{"formula": "BiCd2AsSe6", "sg": "#157", "case": "on the lattice of Cd2BiAsTe6", "xc": "LDA", "density of states N(E) averaged over approximately EF ± 0.2 eV [states/eV per atom]": 1.025}
{"formula": "fcc Ca", "sg": "Fm-3m", "xc": "SCAN", "density of states N(E) averaged over approximately EF ± 0.2 eV [states/eV per atom]": 1.197, "average Fermi velocity [10⁵ m/s]": 4.374, "directionally averaged bare plasma frequency [eV]": 4.473, "directionally averaged resistivity–mean free path product [10⁻¹⁶ Ω m²]": 12.91}
{"formula": "Pb2ZrNbO6", "sg": "P4mm", "case": "+2.4% biaxial strain in the (001) plane", "xc": "r2SCAN+rVV10", "remark": "doubtful: the average over energy may be far from the value at the Fermi level itself, and can even change the other way", "density of states N(E) averaged over approximately EF ± 0.2 eV [states/eV per atom]": 0.281}
{"formula": "NiCo2Si6", "sg": "#139", "case": "+2% uniaxial strain along [110]", "xc": "AM05", "density of states N(E) averaged over approximately EF ± 0.2 eV [states/eV per atom]": 0.251}
{"formula": "PbSi2C2Sn", "sg": "#44", "xc": "r2SCAN", "density of states N(E) averaged over approximately EF ± 0.2 eV [states/eV per atom]": 0.171}
{"formula": "Pd", "sg": "Fm-3m", "case": "-2% biaxial strain in the (001) plane", "xc": "PBEsol", "density of states N(E) averaged over approximately EF ± 0.2 eV [states/eV per atom]": 2.066, "average Fermi velocity [10⁵ m/s]": 3.051, "strain energy per atom [meV/atom]": 6.416, "mean in-plane normal stress in the tension-positive convention [GPa]": -3.858}
{"formula": "CuNiCo2", "sg": "#160", "case": "+2.4% biaxial strain in the (10-10) plane", "xc": "PBEsol", "density of states N(E) averaged over approximately EF ± 0.2 eV [states/eV per atom]": 0.915, "average Fermi velocity [10⁵ m/s]": 3.172, "spin polarisation in the vicinity of the Fermi level [%]": -61.51, "highest spin moment of any atom [μ_B]": 1.629, "strain energy per atom [meV/atom]": 13.64, "mean in-plane normal stress in the tension-positive convention [GPa]": 8.249}
{"formula": "fcc ScH2", "xc": "WC", "density of states N(E) averaged over approximately EF ± 0.2 eV [states/eV per atom]": 0.235, "average Fermi velocity [10⁵ m/s]": 5.604}